According to PET-OMat-S (machine-learned potential), S-site Te (TeS) (site 2 of 2) in Cu2MgSiS3Se [Cm] (1 in 12) has a substitution energy of 1.2 eV.